Computed values

crystal	case	method	remark	result
Ti(OH)4(H2O)2 + C2H4O2 = Ti(C2H3O2)(OH)3(H2O) + 2 H2O (aqueous)	ligand, in any protonation state: acetate	PBE0-D3(BJ)/SMD//B3LYP-D4 with no outer waters	not checked against measurements, and ωB97M-V/SMD's mean absolute error on binding constants is 8.1 log units	base-10 logarithm of the equilibrium constant at 25 °C 6.3
aqueous-phase ligand exchange between [Zr(OH)4(H2O)2] and C3H4O4 yielding [Zr(C3H2O4)(OH)2(H2O)3] + H2O	ligand, in any protonation state: malonate	PBE0-D3(BJ)/SMD//B3LYP-D4 with no outer waters	not checked against measurements, and ωB97M-V/SMD's mean absolute error on binding constants is 8.1 log units	base-10 logarithm of the equilibrium constant at 25 °C 8.8
the aqueous equilibrium [VO(OH)3] + H2O2 + H2O ⇌ [VO(O2)(OH)(H2O)3]	ligand, in any protonation state: peroxide	LC-ωPBE-D3(BJ)/SMD//B3LYP-D4 with no outer waters	not checked against measurements, and ωB97M-V/SMD's mean absolute error on binding constants is 8.1 log units	base-10 logarithm of the equilibrium constant at 25 °C -6.4
the aqueous equilibrium [Hf(OH)4(H2O)2] + C2F3O2⁻ + H⁺ ⇌ [Hf(C2F3O2)(OH)3(H2O)2] + H2O	ligand, in any protonation state: trifluoroacetate	ωB97M-V/SMD//B3LYP-D4 with no outer waters and a literature proton hydration energy	not checked against measurements, and ωB97M-V/SMD's mean absolute error on binding constants is 8.1 log units	base-10 logarithm of the equilibrium constant at 25 °C 6.3; standard Gibbs energy of reaction (ΔrG°) at 25 °C -35.7 kJ/mol
ligand-exchange equilibrium [VO2(OH)2]⁻ + HF ⇌ [VO2F(OH)]⁻ + H2O in water	-	ωB97M-V/SMD//B3LYP-D4 with 12 explicit outer waters	not checked against measurements, and ωB97M-V/SMD's mean absolute error on binding constants is 1.8 log units	base-10 logarithm of the equilibrium constant at 25 °C 4.2; standard Gibbs energy of reaction (ΔrG°) at 25 °C -24.1 kJ/mol
ligand substitution [Hf(OH)2(H2O)6]²⁺ + C2H5NO2 ⇄ [Hf(C2H5NO2)(OH)2(H2O)3]²⁺ + 3 H2O in aqueous medium	ligand, in any protonation state: glycinate	ωB97M-V/C-PCM//B3LYP-D4 with no outer waters	not checked against measurements, and ωB97M-V/SMD's mean absolute error on binding constants is 8.1 log units	base-10 logarithm of the equilibrium constant at 25 °C 13.2
Ti(OH)4(H2O)2 + C6H5NO2 = Ti(C6H4NO2)(OH)3(H2O) + 2 H2O (aqueous)	ligand, in any protonation state: picolinate	DLPNO-CCSD(T)/CBS//B3LYP-D4 plus ωB97M-V/SMD solvation with no outer waters	not checked against measurements, and ωB97M-V/SMD's mean absolute error on binding constants is 8.1 log units	base-10 logarithm of the equilibrium constant at 25 °C 11.8
the aqueous equilibrium [Hf(OH)2(H2O)6]²⁺ + C2H2O4 ⇌ [Hf(C2O4)(H2O)6]²⁺ + 2 H2O	ligand, in any protonation state: oxalate	PBE0-D3(BJ)/SMD//B3LYP-D4 with no outer waters	not checked against measurements, and ωB97M-V/SMD's mean absolute error on binding constants is 8.1 log units	base-10 logarithm of the equilibrium constant at 25 °C 12.1
aqueous-phase association [B(OH)3] + HF ⇌ [BF(OH)2(H2O)]	-	ωB97M-V/SMD//B3LYP-D4 with 12 explicit outer waters	not checked against measurements, and ωB97M-V/SMD's mean absolute error on binding constants is 1.8 log units	base-10 logarithm of the equilibrium constant at 25 °C 1.5; standard Gibbs energy of reaction (ΔrG°) at 25 °C -8.4 kJ/mol
aqueous-phase ligand exchange between [Sn(OH)4(H2O)2] and HF yielding [SnF(OH)3(H2O)2] + H2O	-	PBE0-D3(BJ)/SMD//B3LYP-D4 with 12 explicit outer waters	not checked against measurements, and ωB97M-V/SMD's mean absolute error on binding constants is 1.8 log units	base-10 logarithm of the equilibrium constant at 25 °C 3.4
the aqueous equilibrium [TaF3(OH)2(H2O)] + HF ⇌ [TaF4(OH)(H2O)] + H2O	-	PBE0-D3(BJ)/SMD//B3LYP-D4 with 12 explicit outer waters	not checked against measurements, and ωB97M-V/SMD's mean absolute error on binding constants is 1.8 log units	base-10 logarithm of the equilibrium constant at 25 °C 4.4
aqueous-phase association [NbF4(OH)(H2O)] + HF ⇌ [NbF5(H2O)2]	-	r2SCAN-D4/SMD//B3LYP-D4 with 12 explicit outer waters	not checked against measurements, and ωB97M-V/SMD's mean absolute error on binding constants is 1.8 log units; a species often fell apart among outer waters	base-10 logarithm of the equilibrium constant at 25 °C -0.9
the aqueous equilibrium [Ge(OH)4] + C3H6O3 ⇌ [Ge(C3H4O3)(OH)2(H2O)] + H2O	ligand, in any protonation state: L-lactate	ωB97M-V/C-PCM//B3LYP-D4 with no outer waters	not checked against measurements, and ωB97M-V/SMD's mean absolute error on binding constants is 8.1 log units	base-10 logarithm of the equilibrium constant at 25 °C -0.9
the aqueous equilibrium [RuF3(OH)(H2O)2] + HF ⇌ [RuF4(H2O)2] + H2O	-	r2SCAN-D4/SMD//B3LYP-D4 with 12 explicit outer waters	not checked against measurements, and ωB97M-V/SMD's mean absolute error on binding constants is 1.8 log units	base-10 logarithm of the equilibrium constant at 25 °C -2.0
formation of [Zr(CO3)(OH)2(H2O)3] from [Zr(OH)4(H2O)2], HCO3⁻ and H⁺ in aqueous solution with release of H2O	ligand, in any protonation state: carbonate	DLPNO-CCSD(T)/CBS//B3LYP-D4 plus ωB97M-V/SMD solvation with no outer waters and a literature proton hydration energy	not checked against measurements, and ωB97M-V/SMD's mean absolute error on binding constants is 8.1 log units	base-10 logarithm of the equilibrium constant at 25 °C 13.6
aqueous-phase ligand exchange between [Zr(OH)4(H2O)2] and C3H6O3 yielding [Zr(C3H4O3)(OH)2(H2O)3] + H2O	ligand, in any protonation state: L-lactate	r2SCAN-D4/SMD//B3LYP-D4 with 12 explicit outer waters	not checked against measurements, and ωB97M-V/SMD's mean absolute error on binding constants is 1.8 log units	base-10 logarithm of the equilibrium constant at 25 °C 8.8
ligand-exchange equilibrium [B(OH)4]⁻ + H4SiO4 ⇌ [B(H3SiO4)(OH)3]⁻ + H2O in water	ligand, in any protonation state: silicate	r2SCAN-D4/SMD//B3LYP-D4 with no outer waters	not checked against measurements, and ωB97M-V/SMD's mean absolute error on binding constants is 8.1 log units	base-10 logarithm of the equilibrium constant at 25 °C 2.4
solution equilibrium [Ge(OH)6]^2- + C6H6O2 <=> [Ge(C6H4O2)(OH)4]^2- + 2 H2O with water as the solvent	ligand, in any protonation state: catecholate	ωB97M-V/SMD//B3LYP-D4 with 12 explicit outer waters plus a DLPNO-CCSD(T) correction found without them	not checked against measurements, and ωB97M-V/SMD's mean absolute error on binding constants is 1.8 log units	base-10 logarithm of the equilibrium constant at 25 °C 11.5
aqueous-phase ligand exchange between [NbO(OH)3(H2O)2] and HF yielding [NbOF(OH)2(H2O)2] + H2O	-	ωB97M-V/SMD//B3LYP-D4 with no outer waters	not checked against measurements, and ωB97M-V/SMD's mean absolute error on binding constants is 8.1 log units	base-10 logarithm of the equilibrium constant at 25 °C 9.9; standard Gibbs energy of reaction (ΔrG°) at 25 °C -56.3 kJ/mol
ligand-exchange equilibrium [Sb(OH)4]⁻ + H3PO4 ⇌ [Sb(HPO4)(OH)2(H2O)]⁻ + H2O in water	ligand, in any protonation state: phosphate	DLPNO-CCSD(T)/CBS//B3LYP-D4 plus ωB97M-V/SMD solvation with no outer waters	not checked against measurements, and ωB97M-V/SMD's mean absolute error on binding constants is 8.1 log units	base-10 logarithm of the equilibrium constant at 25 °C 15.5
the aqueous equilibrium [MoO2(OH)2(H2O)] + C2H2O4 ⇌ [MoO2(C2O4)(H2O)2] + H2O	ligand, in any protonation state: oxalate	ωB97M-V/SMD//B3LYP-D4 with 12 explicit outer waters	not checked against measurements, and ωB97M-V/SMD's mean absolute error on binding constants is 1.8 log units	base-10 logarithm of the equilibrium constant at 25 °C 5.1; standard Gibbs energy of reaction (ΔrG°) at 25 °C -28.9 kJ/mol
aqueous-phase ligand exchange between [ZrF3(OH)(H2O)4] and HF yielding [ZrF4(H2O)4] + H2O	-	ωB97M-V/SMD//B3LYP-D4 with no outer waters	not checked against measurements, and ωB97M-V/SMD's mean absolute error on binding constants is 8.1 log units	base-10 logarithm of the equilibrium constant at 25 °C 10.4; standard Gibbs energy of reaction (ΔrG°) at 25 °C -59.2 kJ/mol
ligand-exchange equilibrium [AsO2(OH)2]⁻ + C2H4O2 ⇌ [AsO2(C2H3O2)(OH)]⁻ + H2O in water	ligand, in any protonation state: acetate	LC-ωPBE-D3(BJ)/SMD//B3LYP-D4 with no outer waters	not checked against measurements, and ωB97M-V/SMD's mean absolute error on binding constants is 8.1 log units	base-10 logarithm of the equilibrium constant at 25 °C -4.3
ligand-exchange equilibrium [MoO3F(H2O)]⁻ + HF ⇌ [MoO2F2(OH)]⁻ + H2O in water	-	PBE0-D3(BJ)/SMD//B3LYP-D4 with no outer waters	not checked against measurements, and ωB97M-V/SMD's mean absolute error on binding constants is 8.1 log units	base-10 logarithm of the equilibrium constant at 25 °C 5.1